Simulation summary

When HfTaB3 (Cmcm) is calculated with r²SCAN+rVV10, the formation energy is -0.83 eV/atom. We ran r²SCAN+rVV10 on Mn₄AlGeC₂ (P6̄m2, No. 187) and found that its formation energy is -0.15 eV/atom. When Sc₄CoNi₂ (R3̄m, No. 166) is calculated with r²SCAN, the formation energy is -0.32 eV/atom. We ran r²SCAN+rVV10 on BaMo3Te3 (P63/m) and found that its formation energy is -0.73 eV/atom. When NbAl15C8 (P3m1) is calculated with r²SCAN, the formation energy is 0.00 eV/atom. When LuGaO₃ (P6₃cm, No. 185) is calculated with HSE, the formation energy is -2.83 eV/atom. We ran r²SCAN on NaAgBi (P6̄m2, No. 187) and found that its formation energy is -0.22 eV/atom. When BaCdSn₃ (I4mm, No. 107) is calculated with r²SCAN, the formation energy is -0.40 eV/atom. We ran r²SCAN on Sr₁₂Al₁₄O₃₃ (S12A7) (I4̄, No. 82) and found that its formation energy is -3.26 eV/atom. We ran r²SCAN on LaCoB (P4/nmm, No. 129) and found that its formation energy is -0.37 eV/atom. We ran r²SCAN+rVV10 on Ba₂Ca₂P₂O (I4/mmm, No. 139) and found that its formation energy is -1.94 eV/atom. We ran r²SCANh on Sn₂₄Ge₇O₃₇(SO₃) (P1, No. 1) and found that its formation energy is -1.41 eV/atom. When TiTe3 (P21/m) is calculated with r²SCAN+rVV10, the formation energy is -0.58 eV/atom. When ScCr8Ti7F48 (P-1) is calculated with r²SCAN+U, the formation energy is -3.40 eV/atom. When FeSi-type chromium monogermanide is calculated with GGA-PBEsol, the formation energy is -0.05 eV/atom. When BaHg₁₂Cd₁₁O₂₄ (C2/m, No. 12) is calculated with r²SCAN, the formation energy is -0.92 eV/atom. When orthorhombic dicalcium germanide is calculated with r²SCANh, the formation energy is -0.73 eV/atom. We ran r²SCAN on Cu₂₄CrSn₃W₄S₃₂ (I4̄2m, No. 121) and found that its formation energy is -0.45 eV/atom. We ran r²SCAN on Mn₅Ni₈Ge₃ (Pm3̄m, No. 221) and found that its formation energy is -0.27 eV/atom. When Pt₂Cu₇ (Cmcm, No. 63) is calculated with r²SCAN, the formation energy is -0.05 eV/atom. When Ga₈TiGe₃Br₃₂ (C2/m, No. 12) is calculated with rev-vdW-DF2, the formation energy is -0.76 eV/atom. We ran HSE on Sr3In2(AsO4)4 (P21/c) and found that its formation energy is -1.95 eV/atom. We ran optB86b-vdW on Sr2PtGa (R3m) and found that its formation energy is -0.67 eV/atom. We ran r²SCAN on B33 nitinol (Cmcm, No. 63) and found that its formation energy is -0.40 eV/atom. In experiments on TiNi (CsCl type, Pm-3m), the formation enthalpy is -15.9 kcal/mol (298 K).